Compound	Space group	Functional	Volume [Å³ per atom]
Tl2VO3	Pnma	r2SCAN+U	19.0
GeSi7O16	P3121	HSE	13.2